Calculated properties

Crystal; Method; Remark; Result
film of Ti3Se4(10-10) on CuS2(110); r²SCAN+rVV10; -; "W_sep 1.88 J/m^2; minimum interfacial distance 2.28 Å; work function difference (Ti3Se4 minus CuS2) -1.81 eV"
film of Be(10-10) on Rb2PaF7(001); r²SCAN+rVV10; this method failed a lab check: work of separation; W_sep 0.69 J/m^2
Ce(001) on KMgF3(110) (cubic perovskite structure); r²SCAN+rVV10; this method failed a lab check: a work of adhesion's change between two substrates; "W_sep 0.87 J/m^2; W_adh (upper limit 2 × metal surface energy) 0.87 J/m^2; contact angle 114 °"
film of TiSb2(112) on RbSmS2(10-14); r²SCAN+rVV10; this method failed a lab check: work of separation; W_sep 0.67 J/m^2
P42/mnm TiO2(100) on Pmn21 AgCu2PS4(010); r²SCAN+rVV10; -; "W_sep 0.23 J/m^2; minimum interfacial distance 2.14 Å; interface dipole potential 0.28 eV"
film of ScAl3N4(010) [wurtzite (11-20)] on RuP2(010); r²SCAN+rVV10; -; "W_sep 1.83 J/m^2; minimum interfacial distance 1.71 Å; interface dipole potential -2.08 eV"
FeCl2 homobilayer; r²SCAN+rVV10; -; "work of separation W_sep 0.206 J/m^2; interlayer shear force constant per unit area 11.0 GPa/nm; vertical gap between the layers' outermost atomic centres 3.077 Å"
film of SrMoO4(001) on CaZnF4(001); r²SCAN+rVV10; -; "W_sep 1.39 J/m^2; minimum interfacial distance 2.43 Å; interface dipole potential -0.39 eV"
Rh(111) on Si-terminated CoSi(111) (FeSi structure); r²SCAN+rVV10; this method failed its lab check; "W_sep 4.41 J/m^2; W_adh (upper limit 2 × metal surface energy) 4.41 J/m^2; contact angle 49 °"
film of Bi(0001) on Ti2AlC(0001); r²SCAN+rVV10; -; "W_sep 2.52 J/m^2; minimum interfacial distance 2.82 Å; work function difference (Bi minus Ti2AlC) -0.62 eV"
bilayer GeBi2Se4; r²SCAN+rVV10; this method failed a lab check: work of separation; work of separation W_sep 0.303 J/m^2
film of WO3(001) on HfS3(001); r²SCAN+rVV10; -; "W_sep 0.15 J/m^2; minimum interfacial distance 3.08 Å; interface dipole potential 0.43 eV"
film of AlP(110) on Sr3BiN(110); r²SCAN+rVV10; -; "W_sep 0.70 J/m^2; minimum interfacial distance 3.20 Å; interface dipole potential 2.36 eV"
R-3m Ca2PI(10-14) on F-43m TiPtSn(100); r²SCAN+rVV10; -; "W_sep 1.58 J/m^2; minimum interfacial distance 2.59 Å; interface dipole potential -1.80 eV"
film of Co2MnGa(110) on YScO3(001); r²SCAN+rVV10; this method failed a lab check: work of separation; W_sep 1.85 J/m^2
film of tetragonal YSi2(001) on V3B4(001); r²SCAN+rVV10; -; "W_sep 4.02 J/m^2; minimum interfacial distance 2.10 Å; work function difference (YSi2 minus V3B4) 0.49 eV"